First-principles data

RbMgAgTe2 [I-4m2] | PET-OMAD-S+D3(BJ) (machine-learned potential) | lowest Γ-point phonon frequency excluding acoustic modes (imaginary reported as negative): 55.39 1/cm | directionally averaged lattice thermal conductivity κ_L at 300 K: 0.849 W m-1 K-1 | basal-plane (⊥ c) lattice thermal conductivity at T = 300 K: 0.982 W m-1 K-1 | c-axis κ_lat at 300 K: 0.581 W m-1 K-1 | average κ_L at 300 K (isotopically pure): 0.866 W m-1 K-1
Cu2S2Sr [I4/mmm] | hybrid DFT (HSE06) | average volume per atom: 18.1 Å^3/atom
GaLiPdZr [F-43m] | r2SCAN0 | calculated electronic band gap: 1.88 eV
AlB3Ga2N2P4 [Cm], -0.75% isotropic strain within the (001) plane | DFT-PBEsol | average volume per atom: 12.9 Å^3/atom
CCdScY2 [P4/mmm] | hybrid DFT (HSE06) (remark: without LO-TO splitting) | highest optical phonon frequency at Γ: 448 1/cm
Cl6PbRbSb [P312], 0.5 GPa | DFT-PBEsol | lowest Γ-point phonon frequency excluding acoustic modes (imaginary reported as negative): -26.58 1/cm | ε_∞ (isotropic average): 3.409 | mean long-wavelength refractive index: 1.846 | extraordinary minus ordinary refractive index: -0.189
ilmenite-type magnesium metastannate [R-3] | DFT (r2SCAN) | average volume per atom: 11.3 Å^3/atom
As2LuO8Sc [I-4] | optB88-vdW (remark: doubtful) | m_e*: 0.93 mₑ
AuBr3Cs3Rb [Amm2] | DFT (r2SCAN) | mean separation ⟨d⟩ between rubidium and its 6 closest neighbors: 3.544 angstrom
CsScTe2 [P63/mmc] | hybrid DFT (HSE06) | calculated electronic band gap: 1.65 eV
Pd3Nb2O8 [P-1] | SevenNet-l3i5 (machine-learned potential) | incompressibility: 62 GPa
MgPtPdSn [Pmmm] | HSE12s+SOC | calculated electronic band gap: 0.00 eV
Al2S2Se2Sr [Cccm] | HSE06+BSE | refractive index at 589 nm including excitonic effects: 2.407
BGaNP [Pmc21] | DFT-PBEsol | arithmetic mean of the Voigt and Reuss shear moduli: 103.4 GPa | E_Hill: 256.9 GPa | Poisson's ratio (Hill): 0.242 | hardness (Vickers, empirical estimate): 15.61 GPa | polycrystalline P-wave velocity: 8.266 km/s
Ba2Mn2O8Sr [R-3m], +1.5% isotropic strain within the (0001) plane | optB88-vdW+U | largest atomic spin magnetic moment: 1.852 Bohr magnetons
CoV2 [I4/mcm], at the lattice parameters of Ta2Co | PET-OMat-S (machine-learned potential) | lowest Γ-point phonon frequency excluding acoustic modes (imaginary reported as negative): -28.40 1/cm